Simulation summary

fcc aluminum; PET-OMAD, quasi-harmonic to first order (on a structure that the potential relaxed and DFT didn't); mean linear thermal expansion at 300 K by a learned potential: 20.6 10⁻⁶/K; mean Grüneisen parameter at 300 K by a learned potential: 2.01; thermal expansion along a at 300 K by a learned potential: 20.6 10⁻⁶/K; thermal expansion along b at 300 K by a learned potential: 20.6 10⁻⁶/K; thermal expansion along c at 300 K by a learned potential: 20.6 10⁻⁶/K [observed: linear thermal expansion coefficient = 23.6 10⁻⁶/K (fcc), Grüneisen parameter = 2.14 (adiabatic decompression), linear thermal expansion coefficient = 23.6 10⁻⁶/K (wrought), linear thermal expansion coefficient = 24 10⁻⁶/K (350 K)]